Calculated properties

1. rhombohedral CoZnTe2 (space group #160), (11-20)-oriented surface, 6.2 Å film: PBEsol density of states within about 0.2 eV of the Fermi energy 0.890 states/eV per atom, spin polarisation in the vicinity of the Fermi level -11.07 %, largest on-site spin moment 1.595 Bohr magnetons
2. hexagonal rhenium (space group #194), (0001)-oriented surface, 4.5 Å film: r2SCAN density of states within about 0.2 eV of the Fermi energy 0.864 states/eV per atom
3. trigonal Co2AlSi2 (space group #164), (0001)-oriented surface, 13.9 Å film: PBE density of states within about 0.2 eV of the Fermi energy 0.280 states/eV per atom
4. orthorhombic Hf3P2 (space group #62), (010)-oriented surface, 5.3 Å film: PBEsol density of states within about 0.2 eV of the Fermi energy 0.865 states/eV per atom